DFT results

CCSD(T)//PBE0-D3(BJ) run on gas-phase reaction SeMe(tBu) → SeMe + tBu finished: bond-breaking enthalpy at 298 K = 252.9 kJ/mol
r2SCAN-D4//PBE0-D3(BJ) run on gas-phase reaction TeMe(nPr) → TeMe + nPr (remark: spin-orbit coupling is treated only roughly) finished: bond-breaking enthalpy at 298 K = 192.1 kJ/mol
CCSD(T)//PBE0-D3(BJ) run on gas-phase reaction BiH2 → BiH + H (remark: not checked against measurements; spin-orbit coupling is treated only roughly) finished: bond-breaking enthalpy at 298 K = 203.4 kJ/mol
ωB97M-V//PBE0-D3(BJ) run on gas-phase reaction Ir(allyl)(C2H4)2 → Ir(C2H4)2 + allyl (remark: not checked against measurements) finished: bond-breaking enthalpy at 298 K = 259.0 kJ/mol, Δ_rG (298 K, 1 bar) = 202 kJ/mol, Δ_rG (500 K, 1 bar) = 163 kJ/mol, Δ_rG (700 K, 1 bar) = 125 kJ/mol
PBE0-D3(BJ) run on gas-phase reaction Sc(NCO)3 → Sc(NCO)2 + NCO (remark: not checked against measurements) finished: bond-breaking enthalpy at 298 K = 502.3 kJ/mol, reaction entropy change at 298 K, 1 bar = 170 J/(mol K)
ωB97M(2)//PBE0-D3(BJ) run on gas-phase reaction LaCl3(NH3) → LaCl3 + NH3 (remark: not checked against measurements) finished: bond-breaking enthalpy at 298 K = 119.4 kJ/mol
CCSD(T)//PBE0-D3(BJ) run on gas-phase reaction TaCl3(OH)2 → TaCl3(OH) + OH (remark: not checked against measurements) finished: bond-breaking enthalpy at 298 K = 439.9 kJ/mol
r2SCAN-D4//PBE0-D3(BJ) run on gas-phase reaction Ga(guan) → Ga + guan, guan: N,N'-diisopropyl-2-dimethylamidoguanidinato (remark: not checked against measurements) finished: bond-breaking enthalpy at 298 K = 350.4 kJ/mol
ωB97M-V//PBE0-D3(BJ) run on gas-phase reaction Ga(dmp) → Ga + dmp, dmp: 3-dimethylaminopropyl (remark: not checked against measurements) finished: bond-breaking enthalpy at 298 K = 286.1 kJ/mol, Δ_rG (298 K, 1 bar) = 243 kJ/mol, Δ_rG (500 K, 1 bar) = 212 kJ/mol, Δ_rG (700 K, 1 bar) = 181 kJ/mol
ωB97M(2)//PBE0-D3(BJ) run on gas-phase reaction ScCp2F → ScCp2 + F (remark: not checked against measurements) finished: bond-breaking enthalpy at 298 K = 627.6 kJ/mol
ωB97M(2)//PBE0-D3(BJ) run on gas-phase reaction GeCl2(PH3) → GeCl2 + PH3 (remark: not checked against measurements) finished: bond-breaking enthalpy at 298 K = 36.1 kJ/mol
CCSD(T)//PBE0-D3(BJ) run on gas-phase reaction S(OiPr)2 → S(OiPr) + OiPr (remark: not checked against measurements) finished: bond-breaking enthalpy at 298 K = 275.0 kJ/mol